compound & symmetry & method & result \\
\hline
WNiSi & Pnma, no. 62 & r²SCAN & 5d-projected electron count per W site in the occupied bands 5.2; barycentre of the filled part of the W 5d band referenced to the Fermi energy -3.39 eV; 3d-projected electron count per Ni site in the occupied bands 8.9; barycentre of the filled part of the Ni 3d band referenced to the Fermi energy -2.86 eV; 3p-projected electron count per Si site in the occupied bands 3.0; barycentre of the filled part of the Si 3p band referenced to the Fermi energy -5.00 eV \\
Fe12NiGe3 & Pm-3m, no. 221 & r²SCAN & 3d-projected electron count per Fe site in the occupied bands 6.8; barycentre of the filled part of the Fe 3d band referenced to the Fermi energy -2.68 eV; 3d-projected electron count per Ni site in the occupied bands 8.9; barycentre of the filled part of the Ni 3d band referenced to the Fermi energy -1.95 eV; 4s-projected electron count per Ge site in the occupied bands 1.5; barycentre of the filled part of the Ge 4s band referenced to the Fermi energy -10.04 eV \\
C15H10N2OS & P-1, no. 2 & r²SCAN+rVV10 & 2p-projected electron count per C site in the occupied bands 2.7; barycentre of the filled part of the C 2p band referenced to the valence band edge E_v -4.95 eV; 1s-projected electron count per H site in the occupied bands 0.7; barycentre of the filled part of the H 1s band referenced to the valence band edge E_v -5.76 eV; 2p-projected electron count per O site in the occupied bands 4.2; barycentre of the filled part of the O 2p band referenced to the valence band edge E_v -4.62 eV \\
Sr2Pt4InGe3 & P-4m2, no. 115 & r²SCAN & 4s-projected electron count per Ge site in the occupied bands 1.5; barycentre of the filled part of the Ge 4s band referenced to the Fermi energy -8.99 eV; 4p-projected electron count per Ge site in the occupied bands 3.0; barycentre of the filled part of the Ge 4p band referenced to the Fermi energy -3.67 eV \\
ordered Mg2IrSn0.5Si0.5 & P-6m2, no. 187 & r²SCAN & 5d-projected electron count per Ir site in the occupied bands 8.5; barycentre of the filled part of the Ir 5d band referenced to the Fermi energy -2.72 eV; 5s-projected electron count per Sn site in the occupied bands 1.5; barycentre of the filled part of the Sn 5s band referenced to the Fermi energy -8.26 eV; 5p-projected electron count per Sn site in the occupied bands 3.4; barycentre of the filled part of the Sn 5p band referenced to the Fermi energy -3.50 eV \\
NiV2Te6 & C2/m, no. 12 & r²SCAN+rVV10 & 3d-projected electron count per Ni site in the occupied bands 8.9; barycentre of the filled part of the Ni 3d band referenced to the Fermi energy -1.71 eV; 3d-projected electron count per V site in the occupied bands 4.0; barycentre of the filled part of the V 3d band referenced to the Fermi energy -1.75 eV; 5s-projected electron count per Te site in the occupied bands 1.9; barycentre of the filled part of the Te 5s band referenced to the Fermi energy -11.43 eV \\
K2Tl2PtO6 & C2/m & r²SCAN & 3p-projected electron count per K site in the occupied bands 5.9; barycentre of the filled part of the K 3p band referenced to the valence band edge E_v -12.92 eV; 6s-projected electron count per Tl site in the occupied bands 0.9; barycentre of the filled part of the Tl 6s band referenced to the valence band edge E_v -5.23 eV; 6p-projected electron count per Tl site in the occupied bands 0.7; barycentre of the filled part of the Tl 6p band referenced to the valence band edge E_v -3.35 eV \\
Nb3CoAl3Si2 & P-62m, no. 189 & r²SCAN & 4d-projected electron count per Nb site in the occupied bands 4.5; barycentre of the filled part of the Nb 4d band referenced to the Fermi energy -2.45 eV; 3d-projected electron count per Co site in the occupied bands 8.1; barycentre of the filled part of the Co 3d band referenced to the Fermi energy -1.81 eV; 3p-projected electron count per Al site in the occupied bands 2.2; barycentre of the filled part of the Al 3p band referenced to the Fermi energy -4.11 eV \\
ZrAs2O7 & C2/c, no. 15 & r²SCAN & 4d-projected electron count per Zr site in the occupied bands 1.7; barycentre of the filled part of the Zr 4d band referenced to the valence band edge E_v -3.16 eV; 4s-projected electron count per As site in the occupied bands 0.5; barycentre of the filled part of the As 4s band referenced to the valence band edge E_v -8.45 eV; 4p-projected electron count per As site in the occupied bands 1.1; barycentre of the filled part of the As 4p band referenced to the valence band edge E_v -4.57 eV \\
Tl2Cu2USe4 & C2/m, no. 12 & r²SCAN+rVV10 & 5f-projected electron count per U site in the occupied bands 3.0; barycentre of the filled part of the U 5f band referenced to the valence band edge E_v -0.92 eV; 4p-projected electron count per Se site in the occupied bands 4.5; barycentre of the filled part of the Se 4p band referenced to the valence band edge E_v -3.42 eV \\
Ca3GeO4Cl2 & Pnma, no. 62 & r²SCAN & 3p-projected electron count per Cl site in the occupied bands 5.8; barycentre of the filled part of the Cl 3p band referenced to the valence band edge E_v -1.50 eV \\
EuNi9Ge4 & I4/mcm, no. 140 & r²SCAN & 4s-projected electron count per Ge site in the occupied bands 1.4; barycentre of the filled part of the Ge 4s band referenced to the Fermi energy -9.73 eV; 4p-projected electron count per Ge site in the occupied bands 3.1; barycentre of the filled part of the Ge 4p band referenced to the Fermi energy -4.41 eV \\
Tb2ZrS5 & Pnma, no. 62 & r²SCAN & 5d-projected electron count per Tb site in the occupied bands 1.8; 4d-projected electron count per Zr site in the occupied bands 2.6; 3p-projected electron count per S site in the occupied bands 4.7; barycentre of the filled part of the S 3p band referenced to the valence band edge E_v -2.55 eV \\
Pt(NH3)2(OH)Cl·H2O & P2_1/c, no. 14 & r²SCAN+rVV10 & 2p-projected electron count per O site in the occupied bands 5.0; barycentre of the filled part of the O 2p band referenced to the valence band edge E_v -4.34 eV; 3p-projected electron count per Cl site in the occupied bands 5.5; barycentre of the filled part of the Cl 3p band referenced to the valence band edge E_v -2.76 eV \\
C9H14ClNO6 & C2/c, no. 15 & r²SCAN+rVV10 & 2p-projected electron count per C site in the occupied bands 2.5; barycentre of the filled part of the C 2p band referenced to the valence band edge E_v -4.77 eV; 1s-projected electron count per H site in the occupied bands 0.5; barycentre of the filled part of the H 1s band referenced to the valence band edge E_v -5.46 eV; 2p-projected electron count per O site in the occupied bands 4.8; barycentre of the filled part of the O 2p band referenced to the valence band edge E_v -3.42 eV \\
MgZrGaAl & Pmmm, no. 47 & r²SCAN & 3p-projected electron count per Al site in the occupied bands 2.4; barycentre of the filled part of the Al 3p band referenced to the Fermi energy -3.21 eV \\
TlSmP2Se6 & P2_1, no. 4 & r²SCAN+rVV10 & 6s-projected electron count per Tl site in the occupied bands 2.0; barycentre of the filled part of the Tl 6s band referenced to the valence band edge E_v -4.01 eV; 6p-projected electron count per Tl site in the occupied bands 1.0; 5d-projected electron count per Sm site in the occupied bands 1.8; 3p-projected electron count per P site in the occupied bands 3.0; 4p-projected electron count per Se site in the occupied bands 4.4 \\
RhTi5S10 & P-1, no. 2 & r²SCAN & 4d-projected electron count per Rh site in the occupied bands 7.9; barycentre of the filled part of the Rh 4d band referenced to the Fermi energy -3.06 eV; 3d-projected electron count per Ti site in the occupied bands 2.7; barycentre of the filled part of the Ti 3d band referenced to the Fermi energy -3.41 eV; 3p-projected electron count per S site in the occupied bands 4.5; barycentre of the filled part of the S 3p band referenced to the Fermi energy -3.76 eV \\
PdAl & P213 & r²SCAN & 4d-projected electron count per Pd site in the occupied bands 9.3; barycentre of the filled part of the Pd 4d band referenced to the Fermi energy -3.81 eV; 3p-projected electron count per Al site in the occupied bands 2.1; barycentre of the filled part of the Al 3p band referenced to the Fermi energy -3.88 eV \\
Sc4Ir2ZnGa & R-3m & r²SCAN & 4s-projected electron count per Ga site in the occupied bands 1.3; barycentre of the filled part of the Ga 4s band referenced to the Fermi energy -6.83 eV; 4p-projected electron count per Ga site in the occupied bands 2.7; barycentre of the filled part of the Ga 4p band referenced to the Fermi energy -2.68 eV \\
Ca5Sn2As6 & Pbam, no. 55 & r²SCAN+rVV10 & 5s-projected electron count per Sn site in the occupied bands 1.3; barycentre of the filled part of the Sn 5s band referenced to the valence band edge E_v -8.33 eV; 5p-projected electron count per Sn site in the occupied bands 2.4; 4s-projected electron count per As site in the occupied bands 1.7; barycentre of the filled part of the As 4s band referenced to the valence band edge E_v -10.29 eV; 4p-projected electron count per As site in the occupied bands 4.4 \\
Ni17S18 & R-3m & r²SCAN & 3d-projected electron count per Ni site in the occupied bands 8.5; barycentre of the filled part of the Ni 3d band referenced to the Fermi energy -2.48 eV; 3p-projected electron count per S site in the occupied bands 4.8; barycentre of the filled part of the S 3p band referenced to the Fermi energy -4.03 eV \\
C6H14N2O2Si & P-1, no. 2 & r²SCAN+rVV10 & 2p-projected electron count per N site in the occupied bands 3.2; barycentre of the filled part of the N 2p band referenced to the valence band edge E_v -3.14 eV; 1s-projected electron count per H site in the occupied bands 0.7; barycentre of the filled part of the H 1s band referenced to the valence band edge E_v -3.98 eV; 3p-projected electron count per Si site in the occupied bands 1.5; barycentre of the filled part of the Si 3p band referenced to the valence band edge E_v -3.77 eV \\
La2Co5Zn12 & R-3m, no. 166 & r²SCAN & 5d-projected electron count per La site in the occupied bands 3.1; barycentre of the filled part of the La 5d band referenced to the Fermi energy -2.24 eV; 4f-projected electron count per La site in the occupied bands 0.2; barycentre of the filled part of the La 4f band referenced to the Fermi energy -1.73 eV; 3d-projected electron count per Co site in the occupied bands 7.9; barycentre of the filled part of the Co 3d band referenced to the Fermi energy -2.39 eV \\
RbAmO2 & R-3m & r²SCAN & 4p-projected electron count per Rb site in the occupied bands 5.9; barycentre of the filled part of the Rb 4p band referenced to the valence band edge E_v -12.95 eV; 6d-projected electron count per Am site in the occupied bands 1.2; barycentre of the filled part of the Am 6d band referenced to the valence band edge E_v -4.46 eV; 5f-projected electron count per Am site in the occupied bands 6.3; barycentre of the filled part of the Am 5f band referenced to the valence band edge E_v -1.27 eV \\
NaHg2I5 & P1, no. 1 & r²SCAN+rVV10 & 5d-projected electron count per Hg site in the occupied bands 10; barycentre of the filled part of the Hg 5d band referenced to the valence band edge E_v -6.29 eV; 5p-projected electron count per I site in the occupied bands 5.5; barycentre of the filled part of the I 5p band referenced to the valence band edge E_v -1.49 eV \\
LaYGa2 & Fm-3m & r²SCAN & 5d-projected electron count per La site in the occupied bands 2.4; barycentre of the filled part of the La 5d band referenced to the Fermi energy -2.23 eV; 4f-projected electron count per La site in the occupied bands 0.2; barycentre of the filled part of the La 4f band referenced to the Fermi energy -1.08 eV; 4d-projected electron count per Y site in the occupied bands 1.9; barycentre of the filled part of the Y 4d band referenced to the Fermi energy -1.95 eV \\
MgPd14Ga & P4/mmm, no. 123 & r²SCAN & 4d-projected electron count per Pd site in the occupied bands 9.3; barycentre of the filled part of the Pd 4d band referenced to the Fermi energy -2.55 eV; 4s-projected electron count per Ga site in the occupied bands 1.2; barycentre of the filled part of the Ga 4s band referenced to the Fermi energy -6.98 eV; 4p-projected electron count per Ga site in the occupied bands 2.0; barycentre of the filled part of the Ga 4p band referenced to the Fermi energy -3.91 eV \\
RbSnSbSe3 & P2_1/m, no. 11 & r²SCAN+rVV10 & 4p-projected electron count per Rb site in the occupied bands 6.0; barycentre of the filled part of the Rb 4p band referenced to the valence band edge E_v -11.71 eV; 5s-projected electron count per Sn site in the occupied bands 1.6; barycentre of the filled part of the Sn 5s band referenced to the valence band edge E_v -6.41 eV; 5p-projected electron count per Sn site in the occupied bands 2.1; 5s-projected electron count per Sb site in the occupied bands 2.0 \\
SrAg2Al10 & Fmmm, no. 69 & r²SCAN & 4d-projected electron count per Ag site in the occupied bands 9.7; barycentre of the filled part of the Ag 4d band referenced to the Fermi energy -6.24 eV; 3p-projected electron count per Al site in the occupied bands 2.2; barycentre of the filled part of the Al 3p band referenced to the Fermi energy -4.07 eV \\
Sr3InO & P6_3/mmc, no. 194 & r²SCAN+rVV10 & 5s-projected electron count per In site in the occupied bands 1.6; barycentre of the filled part of the In 5s band referenced to the Fermi energy -4.91 eV; 5p-projected electron count per In site in the occupied bands 3.6; barycentre of the filled part of the In 5p band referenced to the Fermi energy -0.79 eV; 2p-projected electron count per O site in the occupied bands 5.4; barycentre of the filled part of the O 2p band referenced to the Fermi energy -4.23 eV \\
C12H24Al2F12N24Zn3 & R-3, no. 148 & r²SCAN+rVV10 & 2p-projected electron count per N site in the occupied bands 3.8; barycentre of the filled part of the N 2p band referenced to the valence band edge E_v -5.37 eV; 1s-projected electron count per H site in the occupied bands 0.5; barycentre of the filled part of the H 1s band referenced to the valence band edge E_v -7.91 eV; 2p-projected electron count per F site in the occupied bands 5.7; barycentre of the filled part of the F 2p band referenced to the valence band edge E_v -3.63 eV \\